Computed values

| Crystal | Case | Method | Remark | Co-adsorption energy of both molecules before reaction (negative if bound) [eV] | Reaction energy (from the separated reactants to the separated products) [eV] | Reaction energy (from the separated reactants to the adsorbed products, before desorption) [eV] | Desorption energy of both gaseous products [eV] |
|---|---|---|---|---|---|---|---|
| α-cristobalite SiO2(101) terminated by 4.9 non-geminal single silanol groups per nm² | reaction O-Zr(NMe2)3* + H2O + H2O → O-Zr(NMe2)2(OH)* + HNMe2 + H2O (co-reactant's ligand exchange; following O-H* + Zr(NMe2)4 → O-Zr(NMe2)3* + HNMe2; the grafted Zr is bonded to one O and one OH of the surface), 1.63 nm² cell | HSE06-D3(BJ)//r2SCAN+rVV10 | not checked against measurements | -1.13 | -0.55 | -1.51 | 0.96 |